Within PBEsol on HSE06 geometries, La on Al's site next to interstitial O in alpha-Al2O3 (space group R-3c) (charge +2, spin 1, about C1 symmetry) is found to have a net spin on all the Al atoms of 0.01 electrons, a net spin on all the La atoms of 0.03 electrons and a net spin on all the O atoms of 1.96 electrons.